a-Ga₂O₃, O atom (bonded to 4 Ga; 3.01 Å from the defect) at interstitial H (charge -1; as H on metal; nearest metals Ga at 1.5 Å, Ga at 2.7 Å, Ga at 2.9 Å, Ga at 3.1 Å and Ga at 3.4 Å)
functional: LAK on r2SCAN geometries
remark: such values missed their lab check; a learned potential made the glass; usually not the lowest form at this charge
¹⁷O C_Q: -1.82 MHz